Simulation summary

We ran HSE on Y4Ga2O9 in C2/m and found that its formation energy is -3.07 eV per atom. We ran r2SCAN+rVV10 on Ga17O21N3 (310) in Cm and found that its surface energy is 1.55 J/m². When Fe9Al in P4/mmm is calculated with r²SCAN, the bulk modulus is 163 GPa. When HfH2S in Pmmn is calculated with r²SCAN, the magnetic moment is 0.00 μB per atom. When RbHf4B2BiSe2 in P63/mmc is calculated with r2SCAN+rVV10, the bulk modulus is 97 GPa. We ran r2SCAN+D4 on Bi4GeSe7 in P-3m1 and found that its formation energy is -0.39 eV per atom. We ran r²SCAN on a neutral N vacancy in MgZrN2 in I41/amd (N-rich) and found that its formation energy is 3.27 eV. We ran r²SCAN on Ti5Re3OsPd in Pm and found that its bulk modulus is 227 GPa. We ran HSE on Ca2Si3O8 in P21/c and found that its calculated band gap is 6.19 eV. We ran HSE on Bi2O5 in C2/c and found that its volume is 13.3 Å³ per atom. We ran r2SCANh on Y12O12(CN2)4TeSe in P2/m and found that its density is 4.74 g/cm³ and its energy above competing phases is 25 meV/atom. We ran r²SCAN on CaLa3Ni4 in P3m1 and found that its density is 5.52 g/cm³, its energy above competing phases is 24 meV/atom, its cohesive energy is 4.27 eV/atom and its states at Fermi level is 0.90 per eV per atom. We ran r²SCAN on MgHfAs2 in P-3m1 and found that its density is 7.10 g/cm³, its energy above competing phases is -46 meV/atom, its cohesive energy is 4.42 eV/atom and its states at Fermi level is 0.18 per eV per atom. We ran HSE on DyCu31O48 in R3 (remark: 4f moments left out; the magnetic order is undecided) and found that its largest atomic moment is 1.05 μB and its magnetisation is 0.03 T. When Zr3Sn2B4 in P-3m1 is calculated with r²SCAN, the magnetic moment is 0.00 μB per atom. When MgZn3TeS3 in Cmc21 is calculated with HSE, the calculated least direct gap is 2.99 eV and the calculated band gap with spin-orbit coupling is 2.88 eV.